Q: What does r2SCAN give for RbVO(P₂O₇) [P2₁/c]?
A: The mean Rb Bader volume is 27.0 Å^3, the mean V Bader volume is 6.4 Å^3, the mean P Bader volume is 2.8 Å^3 and the mean O Bader volume is 16.1 Å^3.

Q: What does r2SCAN give for intermetallic ZrAgAuIn [F4̄3m]?
A: The number of 4d electrons per zirconium atom in filled states is 3.2, the EF-referenced center of mass of the occupied Zr 4d partial DOS is -2.81 eV, the number of 4d electrons per silver atom in filled states is 9.7, the EF-referenced center of mass of the occupied Ag 4d partial DOS is -5.86 eV, the number of 5d electrons per gold atom in filled states is 9.5 and the EF-referenced center of mass of the occupied Au 5d partial DOS is -5.62 eV.

Q: What does r2SCAN+rVV10 give for C₃H₁₀N₂O₃ [P2₁/c]?
A: The density-of-states mass of conduction electrons is 1.4 m₀, the CB effective density of states at 300 K is 4e+19 cm^-3, the CB1–CB2 separation is 0.61 eV, the effective mass of holes is 9.1 m₀, the hole DOS effective mass is 14 m₀ and the effective DOS Nv (T = 300 K) is 1.3e+21 cm^-3.

Task: estimate the r2SCAN+rVV10 result for HgAsP [C2].
Answer: elastic stiffness constant C44 4.1 GPa, elastic stiffness constant C55 15.1 GPa, elastic stiffness constant C66 8.4 GPa, elastic stiffness constant C15 -1.0 GPa, elastic stiffness constant C25 -1.3 GPa and elastic stiffness constant C35 0.1 GPa